DFT results

With DFT-r2SCAN, we obtain for La substituting for Sr in SrZnF5 [C2/c] (1 in 4) (remark: doubtful) a substitution energy of -5.30 eV. Calculations on AgTlSnF6 [P312] with DFT-HSE06 yield a calculated widest gap near the Fermi level of 4.544 eV and a calculated gap between filled and empty levels of 4.544 eV. Calculations on the (11-20) Mg4 Se5 Zn1 surface [#160] (4.1 Å film) with DFT-HSE06 yield a calculated band gap of 3.70 eV. Calculations on the (10-11) Fe6 Si6 Y1 surface [#191] (7.4 Å film) with r²SCAN+rVV10 yield a work function of 4.70 eV. With DFT-r2SCAN, we obtain for a neutral La vacancy (site 1 of 5) in Al1 La14 Y1 [#123] (32-atom cell, from the pure elements) a formation energy of 1.24 eV. Calculations on the (010) Al3 As3 Ga3 P1 Sb2 surface [#8] (18.4 Å film) with DFT-r2SCAN yield a surface energy of 0.67 J/m2. With DFT-PBEsol, we obtain for Mn at the Ti position in Nb3 S6 Ti1 [#182] (1 in 4) a density of states within about 0.4 eV of the Fermi level of 0.321 states/eV per atom, a spin polarisation near the Fermi level of 63.95 %, a net spin moment of the cell of 7.071 μB and a largest spin moment on one atom of 3.805 μB. Calculations on a neutral Te-on-Bi antisite in Bi2 Mg1 Te4 [#166] (28-atom cell, from the pure elements) with SevenNet-0 (machine-learned potential) (remark: doubtful: it includes the strain energy of another functional's geometry) yield a formation energy of 0.83 eV. With r²SCAN+SOC, we obtain for Al at the Ga position in rock salt GaTe (1 in 27) (remark: doubtful) a density of states within about 0.4 eV of the Fermi level of 0.446 states/eV per atom. Calculations on the (100) B2 C2 Sr1 surface [#127] (5.4 Å film) with r²SCAN+D3(BJ)-ATM+SOC yield a calculated band gap of 1.73 eV. With vdW-DF-C09, we obtain for a neutral Sr vacancy (next to 4 Pd, 6 Sr and 3 Zn) in Pd1 Sr4 Zn3 [#25] (32-atom cell, from the pure elements) (remark: doubtful: it includes the strain energy of another functional's geometry) a formation energy of 2.89 eV. Calculations on the (11-20) Ba1 I1 Sb1 Sr1 surface [#160] (9.8 Å film) with DFT-r2SCAN yield a surface energy of 0.53 J/m2. Calculations on Pd substituting for Ag in Sc4AgCu2Ga [R-3m] (1 in 4) with WC yield a density of states within about 0.4 eV of the Fermi level of 0.818 states/eV per atom. With DFT (LDA), we obtain for Bi at the Mg position in AlB2-type MgB<sub>2</sub> [#191] (1 in 8) a density of states within about 0.4 eV of the Fermi level of 0.214 states/eV per atom. With r²SCAN+SOC, we obtain for Ca6 Mg2 Sr1 [#123] a density of states within about 0.4 eV of the Fermi level of 1.018 states/eV per atom. With DFT-r2SCAN, we obtain for Fr1 O3 Sb1 [#148] a calculated widest gap near the Fermi level of 3.119 eV and a calculated gap between filled and empty levels of 3.119 eV. Calculations on Cd1 Mg1 S2 [#33] with DFT (LDA) (remark: doubtful: it includes the strain energy of another functional's geometry) yield a formation energy of -1.09 eV/atom. With DFT-r2SCAN, we obtain for the (100) Bi2 Co1 La4 surface [#139] (5.0 Å film) a density of states within about 0.2 eV of the Fermi level of 0.746 states/eV per atom. Calculations on Co10 Mo1 Ta4 W1 [#69] with PET-OMat-S (machine-learned potential) yield a transverse speed of sound in a polycrystal of 2.676 km/s and an elastic Debye temperature of 380.8 K. Calculations on Ag1 Au1 Zr2 [#123] with r²SCAN+SOC yield a density of states within about 0.2 eV of the Fermi level of 1.097 states/eV per atom and a mean Fermi velocity of 4.437 10⁵ m/s. With rVV10, we obtain for I at the Te position (3-fold site) in Ga2 Mg1 Te4 [#166] (6.25% I) a calculated gap between filled and empty levels of 0.000 eV. Calculations on Bi4 Te1 Y5 [#87] with DFT-r2SCAN yield a lattice constant a of 9.952 Å, a lattice constant c of 6.291 Å, a density of 7.506 g/cm³, a mean distance to the nearest neighbour of 3.130 Å and a shortest distance between two atoms of 3.127 Å. Calculations on Ga1 Ru1 Sc1 [#189] with AM05 yield a density of states within about 0.4 eV of the Fermi level of 0.554 states/eV per atom. With MACE-MPA-0 (machine-learned potential), we obtain for a neutral Hf-on-Ba antisite (site 1 of 2) in Ba4Hf3TiO12 [Amm2] (40-atom cell, from the pure elements) a formation energy of 1.94 eV. Calculations on Mn1 Ru2 Sc3 [#123] with DFT-PBEsol yield a volume of 16.3 Å³/atom. Calculations on Sn substituting for V in α-Cu3V2O8 [P-1] (1 in 4) with DFT-r2SCAN yield a lattice constant a of 5.121 Å, a lattice constant b of 5.488 Å, a lattice constant c of 6.514 Å, a mean distance from the doped site to its 4 nearest neighbours of 1.965 Å and a change in volume per atom of 1.302 %. With PET-OMat-S (machine-learned potential), we obtain for As1 Np1 S1 [#129] a volume of 20.1 Å³/atom. Calculations on Al2 Cu2 Se1 Te3 [#5] with DFT-r2SCAN yield a formation energy of -0.50 eV/atom. With r²SCAN+D3(BJ), we obtain for a 2D sheet of Mo2 S5 Se5 W3 [#8] (1 layer) a calculated smallest direct gap of 1.717 eV. Calculations on P3 Sb1 Y4 [#65] with DFT-PBEsol yield a calculated band gap of 0.00 eV. Calculations on the (110) surface of Hf2AgCu [P4mm] (11.7 Å film) with DFT-PBEsol yield a density of states within about 0.2 eV of the Fermi level of 0.598 states/eV per atom. With DFT-PBEsol, we obtain for the (100) Co1 Hf1 Si3 surface [#65] (3.8 Å film) a surface energy of 1.97 J/m2.